Task: estimate the DFT-r2SCAN result for Ir-substituting S at the [001] symmetric tilt Σ5 (310) grain boundary in CsCl-type IrAl (solute on the most highly compressed Ir site, 0.85 nm² of boundary per solute atom) (remark: not checked against measurements).
Answer: segregation energy from a substitutional site in bulk IrAl (negative if bound) -0.71 eV

Q: What does DFT-r2SCAN give for Co substituting for Ir at the coincidence interface of IrAl(110) with O-terminated α-quartz SiO2(0001) (substituting on the most compressed Ir site, one solute atom per 1.27 nm², matched at 10:6 surface cells, rotated by 0°, SiO2 strained by 1.4% and -0.6%) (remark: not checked against measurements; an idealized interface, with no sites tried inside the SiO2; the partner has distorted; the host has moments that may be an artifact)?
A: The segregation energy from a substitutional site in bulk IrAl (negative if bound) is 0.51 eV.